1. InAlPSb [P2221]: PET-OMAD-S (machine-learned potential) atomic volume 26.9 A^3/atom
2. MgP4O8 [P-1]: PBEsol atomic volume 12.9 A^3/atom
3. CoAg2SnSe4 [I-4]: PET-OMat-S (machine-learned potential) (remark: not the ground state) atomic volume 26.5 A^3/atom
4. Sr2CaS3 [P-3m1]: LDA atomic volume 24.4 A^3/atom
5. Lu2Ti2O7 [C2/m]: PET-OMat-S (machine-learned potential) atomic volume 14.4 A^3/atom
6. ScAlN2 [P-4m2], 4.5 GPa: PBEsol atomic volume 12.0 A^3/atom
7. Sn2SiGe [Imm2]: LDA atomic volume 26.5 A^3/atom
8. BaOs2O6 [P-31m]: optB86b-vdW atomic volume 15.1 A^3/atom